Formula	Space group	Functional	Remark	B/G	Longitudinal elastic wave velocity (vl) [km/s]	Transverse elastic wave velocity vt [km/s]	Mean sound velocity vm [km/s]	Debye temp. [K]	Minimum lattice thermal conductivity [W/m-K]	measured
A15 V3Ga	-	DFT (r2SCAN)	metallic, and in good metals electrons carry most of the heat	2.02	5.84	3.19	3.55	440	1.2	Debye temperature 310 K (A15, calorimetric)
LaNi2GeN	Cmcm	DFT (r2SCAN)	metallic, and in good metals electrons carry most of the heat	2.01	5.62	3.07	3.43	417	1.1	-
V2SiO5	Fddd	r2SCAN+U	-	2.73	8.74	4.34	4.87	647	1.9	-
Sc3RuC4	Immm	DFT (r2SCAN)	metallic, and in good metals electrons carry most of the heat	1.59	8.31	4.86	5.39	711	2.0	-
MgMnGa2O6	R3	r2SCAN+U	-	1.97	7.98	4.39	4.89	684	2.1	-
C12H26Cl2N2O4Pd	P-1	r2SCAN+rVV10	-	1.87	3.84	2.15	2.39	353	1.1	-
thulium antimonide (Tm3Sb)	P4_2/n	r2SCAN+rVV10	metallic, and in good metals electrons carry most of the heat	1.86	3.47	1.94	2.16	213	0.45	-
Ta2PtSe7	C2/m	r2SCAN+rVV10	metallic, and in good metals electrons carry most of the heat	1.67	2.94	1.69	1.88	199	0.44	-